{"compound": "Mg6PdCu", "space_group": "I4/mmm", "method": "r2SCAN", "colour CIELAB (L*)": 91, "colour CIELAB (a*)": 0.00, "colour CIELAB (b*)": -2, "colour CIELAB (C*)": 2}
{"compound": "Sc6CP2Se3", "space_group": "C2/m", "method": "r2SCAN", "colour CIELAB (L*)": 65, "colour CIELAB (a*)": -4, "colour CIELAB (b*)": -2, "colour CIELAB (C*)": 5}
{"compound": "Hf4Al11Si", "space_group": "Pmmm", "method": "r2SCAN", "colour CIELAB (L*)": 81, "colour CIELAB (a*)": 0.00, "colour CIELAB (b*)": 3, "colour CIELAB (C*)": 3}
{"compound": "La5YSe6", "space_group": "C2/m", "method": "r2SCAN+rVV10", "colour CIELAB (L*)": 61, "colour CIELAB (a*)": 1, "colour CIELAB (b*)": 23, "colour CIELAB (C*)": 23}